First-principles data

Formula  Space group  System  Functional  Remark  E$_{f}$ [eV]
Ca$_{7}$In$_{3}$O$_{2}$  Cmmm, #65  neutral oxygen vacancy (V$_\text{O}$), 24-atom supercell, elemental reference states  DFT (PBEsol)  doubtful: it relaxed to a cell whose proportions differ from the given one's by over 8%  6.59